| crystal | symmetry | system | theory | minimum Zn–Zn separation [Å] |
|---|---|---|---|---|
| Al7 Th4 Zn1 | No. 10 | well-separated dopants | r2SCAN meta-GGA | 5.662 |